Calculated properties

## surface-mediated loss of the CH<sub>3</sub>CH(CH<sub>3</sub>)NCHCHNC(CH<sub>3</sub>)CH<sub>3</sub> ligand, Ni(CH<sub>3</sub>CH(CH<sub>3</sub>)NCHCHNC(CH<sub>3</sub>)CH<sub>3</sub>)* → Ni* + CH<sub>3</sub>CH(CH<sub>3</sub>)NCHCHNC(CH<sub>3</sub>)CH<sub>3</sub>*, on Al/Ni-terminated NiAl(110)
RPBE//rev-vdW-DF2 results
remark: an earlier saddle may be higher; the saddle is mainly another motion than the bond's breaking
E<sub>a</sub> from the adsorbed reactant: 1.08 eV

## CCHCO* fragmentation step giving CHC* + CO* on an Ru(10-15) slab
optB88-vdW//rev-vdW-DF2 results
remark: the same calculation in rev-vdW-DF2 missed its lab check
E<sub>a</sub> from the adsorbed reactant: 0.23 eV

## surface reaction O<sub>3</sub>_ads → O<sub>2</sub>_ads + O_ads on Rh(111) with 6.0 × 10¹⁴ cm⁻² of preadsorbed Cl, A = 1.01 nm²
RPBE//rev-vdW-DF2 results
remark: an adsorbed state may be short-lived; it may split as it lands; the saddle has no imaginary mode on a rigid slab; the saddle is mainly another motion than the bond's breaking
E<sub>a</sub> from the adsorbed reactant: 0.12 eV

## (CH<sub>3</sub>)<sub>3</sub>CNH* → (CH<sub>3</sub>)<sub>3</sub>CN* + H* on the Si-terminated Mo<sub>3</sub>Si(110) surface
optB88-vdW//rev-vdW-DF2 results
remark: the same calculation in rev-vdW-DF2 missed its lab check
E<sub>a</sub> from the adsorbed reactant: 1.23 eV

## reaction Ru(acac)3* → Ru(CH3C(O)CC(CH3)O)(acac)2* + H* on Al-terminated RuAl(100) precovered with 1.2 acac per nm², 1.61 nm² cell, acac: acetylacetonate
optB88-vdW//rev-vdW-DF2 results
remark: the same calculation in rev-vdW-DF2 missed its lab check on clean surfaces' barriers; the barrier may be too high, as the path starts above the reactants' lowest state
E<sub>a</sub> from the adsorbed reactant: 2.34 eV
coverage-induced shift of the transition-state energy from its clean-surface value, both relative to the gas phase: -0.15 eV

## Ir(CH<sub>2</sub>CHCH<sub>2</sub>)(CO)<sub>2</sub>* fragmentation step giving Ir(CH<sub>2</sub>CHCH<sub>2</sub>)(CO)* + CO* on an Ir(211) slab
optB88-vdW//rev-vdW-DF2 results
remark: the same calculation in rev-vdW-DF2 missed its lab check
E<sub>a</sub> from the adsorbed reactant: 0.03 eV

## dissociation of adsorbed Ti(CH<sub>3</sub>) into adsorbed Ti and adsorbed CH<sub>3</sub> on the mixed N/Ti-terminated TiN(100) surface
rev-vdW-DF2 results
remark: this method missed its lab check
E<sub>a</sub> from the adsorbed reactant: 1.17 eV

## the reaction cyclo[CH(SiI)CHCHCHCH]* → cyclo[CH(Si)CHCHCHCH]* + I* on Si-terminated NiSi2(111)
rev-vdW-DF2 results
remark: this method missed its lab check
E<sub>a</sub> from the adsorbed reactant: 0.16 eV

## reaction cyclo[CH2CHCHCHCHCH]* → C6H6* + H* on Mo/N-terminated β-Mo2N(001)
r2SCAN+rVV10//rev-vdW-DF2 results
remark: the same calculation in rev-vdW-DF2 missed its lab check
E<sub>a</sub> from the adsorbed reactant: 0.25 eV

## reaction Ti(N(CH3)2)4* → Ti(N(CH3)2)3* + N(CH3)2* on Si-terminated TiSi(210) (axes b < c < a)
r2SCAN+rVV10//rev-vdW-DF2 results
remark: the same calculation in rev-vdW-DF2 missed its lab check; the barrier may be too low, as DFT didn't follow the whole path
E<sub>a</sub> from the adsorbed reactant: 0.00 eV
TS energy vs. gas-phase reactant: -2.05 eV

## Mo(CH<sub>2</sub>CHCH<sub>2</sub>)(CH<sub>2</sub>CHCH)* fragmentation step giving Mo(CH<sub>2</sub>CHCH<sub>2</sub>)* + CH<sub>2</sub>CHCH* on an Mo(110) slab
r2SCAN+rVV10//rev-vdW-DF2 results
remark: the same calculation in rev-vdW-DF2 missed its lab check; the barrier may be too low, as DFT didn't follow the whole path
E<sub>a</sub> from the adsorbed reactant: 0.95 eV

## the reaction Al(N(CH3)2)(C2H5)* → Al(C2H5)* + N(CH3)2* on Al-terminated γ-TiAl(110)
rev-vdW-DF2 results
remark: this method missed its lab check
E<sub>a</sub> from the adsorbed reactant: 0.72 eV

## the reaction SiHCl* → SiCl* + H* on Co/Si-terminated CoSi(100)
r2SCAN+rVV10//rev-vdW-DF2 results
remark: the same calculation in rev-vdW-DF2 missed its lab check; the slab's lower magnetic state isn't used
E<sub>a</sub> from the adsorbed reactant: 0.22 eV

## SiHF<sub>2</sub>* → SiF<sub>2</sub>* + H* on the Si-terminated CoSi<sub>2</sub>(111) surface
RPBE//rev-vdW-DF2 results
E<sub>a</sub> from the adsorbed reactant: 0.34 eV

## reaction Ti(N(CH3)2)Cl* → TiCl* + N(CH3)2* on Al-terminated Al3Ti(110)
r2SCAN+rVV10//rev-vdW-DF2 results
remark: the same calculation in rev-vdW-DF2 missed its lab check; may include the slab's own magnetism; the program warned about an electronic state
E<sub>a</sub> from the adsorbed reactant: 0.95 eV

## the reaction Al(CH3CH(CH2)CH3)2Cl* → Al(CH3CH(CH2)CH3)Cl* + CH3CH(CH2)CH3* on Al/Ir-terminated IrAl(110)
rev-vdW-DF2 results
remark: this method missed its lab check; an adsorbate has partly split
E<sub>a</sub> from the adsorbed reactant: 0.58 eV

## reaction cyclo[CH2CHCHCHCHCH]* → C6H6* + H* on Si-terminated C54-TiSi2(111)
optB88-vdW//rev-vdW-DF2 results
remark: the same calculation in rev-vdW-DF2 missed its lab check
E<sub>a</sub> from the adsorbed reactant: 0.55 eV

## *Al(N(CH<sub>3</sub>)<sub>2</sub>)2(Me-amd) → *Al(N(CH<sub>3</sub>)<sub>2</sub>)2 + *Me-amd over RhAl(110) (Al/Rh-terminated), Me-amd: N,N'-dimethylacetamidinate
r2SCAN+rVV10//rev-vdW-DF2 results
remark: the same calculation in rev-vdW-DF2 missed its lab check; the barrier may be far too high, as the path may not begin at the reactant's lowest pose
E<sub>a</sub> from the adsorbed reactant: 0.44 eV
TS energy vs. gas-phase reactant: -2.42 eV

## the reaction TaCl2* → TaCl* + Cl* on N-terminated ε-TaN(10-11)
r2SCAN+rVV10//rev-vdW-DF2 results
remark: the same calculation in rev-vdW-DF2 missed its lab check
E<sub>a</sub> from the adsorbed reactant: 0.19 eV

## the reaction CNH2* → CNH* + H* on Si-terminated HfSi(210) (axes b < c < a)
r2SCAN+rVV10//rev-vdW-DF2 results
remark: the same calculation in rev-vdW-DF2 missed its lab check
E<sub>a</sub> from the adsorbed reactant: 1.26 eV

## CH<sub>3</sub>CH* → CH<sub>2</sub>CH* + H* on Co(0001)
rev-vdW-DF2 results
remark: this method missed its lab check
E<sub>a</sub> from the adsorbed reactant: 0.39 eV

## reaction Al(CH3CH(CH2)CH3)3Cl* → Al(CH3CH(CH2)CH3)2Cl* + CH3CH(CH2)CH3* on Al-terminated θ-CuAl2(001)
rev-vdW-DF2 results
remark: this method missed its lab check; only an estimate, as no saddle converged
E<sub>a</sub> from the adsorbed reactant: 0.38 eV

## MoO(OH)Br<sub>2</sub>(a) → MoO<sub>2</sub>Br<sub>2</sub>(a) + H(a) on the Si-terminated (112) face of the tetragonal polymorph of MoSi<sub>2</sub>
rev-vdW-DF2 results
remark: this method missed its lab check; the surface itself rearranges; the saddle is mainly another motion than the bond's breaking; further bonds break past the saddle
E<sub>a</sub> from the adsorbed reactant: 1.12 eV

## CH<sub>3</sub>NHCH* → CH<sub>3</sub>NHC* + H* on Ni(111)
optB88-vdW//rev-vdW-DF2 results
remark: the same calculation in rev-vdW-DF2 missed its lab check
E<sub>a</sub> from the adsorbed reactant: 0.23 eV

## SiH<sub>2</sub>N(CH<sub>3</sub>)<sub>2</sub> dissociation into N(CH<sub>3</sub>)<sub>2</sub> and SiH<sub>2</sub> on the Si-terminated (011) surface of PtSi (lattice axes b < a < c)
rev-vdW-DF2 results
remark: this method missed its lab check
E<sub>a</sub> from the adsorbed reactant: 0.54 eV

## CH<sub>3</sub>NC* → CH<sub>2</sub>NC* + H* on W(110)
rev-vdW-DF2 results
remark: this method missed its lab check
E<sub>a</sub> from the adsorbed reactant: 0.89 eV

## reaction W((CH3)3CN)(N(CH3)2)2* → W(N(CH3)2)2* + (CH3)3CN* on Si-terminated tetragonal WSi2(112)
RPBE//rev-vdW-DF2 results
E<sub>a</sub> from the adsorbed reactant: 1.35 eV

## reaction AlCpI2* → AlI2* + (Cp)* on Al-terminated Al3Ta(110)
RPBE//rev-vdW-DF2 results
E<sub>a</sub> from the adsorbed reactant: 0.45 eV
TS energy vs. gas-phase reactant: -0.70 eV

## reaction CCN(a) → C2(a) + N(a) on δ-Ni<sub>2</sub>Si(100), Ni termination, b < a < c axis convention
r2SCAN+rVV10//rev-vdW-DF2 results
remark: the same calculation in rev-vdW-DF2 missed its lab check
E<sub>a</sub> from the adsorbed reactant: 1.70 eV

## fragmentation of surface-bound SiH<sub>3</sub>N(CH<sub>3</sub>)<sub>2</sub> into surface-bound N(CH<sub>3</sub>)<sub>2</sub> and SiH<sub>3</sub> on NiSi(111) with Ni/Si termination and a pre-existing Si adlayer of 2.6 atoms nm⁻², A = 1.16 nm²
optB88-vdW//rev-vdW-DF2 results
remark: the same calculation in rev-vdW-DF2 missed its lab check on clean surfaces' barriers
E<sub>a</sub> from the adsorbed reactant: 0.40 eV
TS energy vs. gas-phase reactant: -0.54 eV
coverage-induced shift of the transition-state energy from its clean-surface value, both relative to the gas phase: 0.74 eV

## decomposition of surface-bound SiCl<sub>2</sub>N(CH<sub>3</sub>)<sub>2</sub> to surface-bound N(CH<sub>3</sub>)<sub>2</sub> and SiCl<sub>2</sub> on silicon-terminated TaSi<sub>2</sub>(10-12)
r2SCAN+rVV10//rev-vdW-DF2 results
remark: the same calculation in rev-vdW-DF2 missed its lab check; the barrier may be far too high, as the path may not begin at the reactant's lowest pose
E<sub>a</sub> from the adsorbed reactant: 0.96 eV

## CH<sub>3</sub>NH* → CH<sub>3</sub>* + NH* step on Si-terminated RhSi(011), MnP prototype, with b < a < c
optB88-vdW//rev-vdW-DF2 results
remark: the same calculation in rev-vdW-DF2 missed its lab check
E<sub>a</sub> from the adsorbed reactant: 2.73 eV